Computed values

formula; space group; theory; result
La2Pt6SiB; I4mm; r2SCAN; "3p orbital population per Si atom (occupied states) 2.7; Si 3p-band center vs. EF (occupied states) -4.85 eV; 2p orbital population per B atom (occupied states) 2.4; B 2p-band center vs. EF (occupied states) -4.67 eV"
C2HgO6Sc; P-1, no. 2; r2SCAN; "average Hg Bader charge 0.71 e; average Sc Bader charge 2.21 e; average C Bader charge 2.40 e; average O Bader charge -1.29 e"
SrZn2Ga2; I4/mmm; r2SCAN; "magnitude of the Zn quadrupole coupling constant 4.34 MHz; highest Zn NQR frequency 1.30 MHz; Vzz at the Ga nucleus -5.42 ×10²¹ V/m²; asymmetry parameter η of the Ga EFG tensor 0.00; magnitude of the Ga quadrupole coupling constant 22.4 MHz; highest Ga NQR frequency 11.2 MHz"
CaIn2La; Fm-3m, no. 225; r2SCAN; "colour parameter L* 86; CIELAB red-green coordinate a* -4; CIELAB yellow-blue coordinate b* 1; chroma C* 4"